{"compound": "orthorhombic SmPd2Si", "space_group": "Pnma", "method": "r2SCAN meta-GGA", "width of hyperbolic range [eV]": 0.00, "mean interband ε2 from 800 to 2500 nm": 32}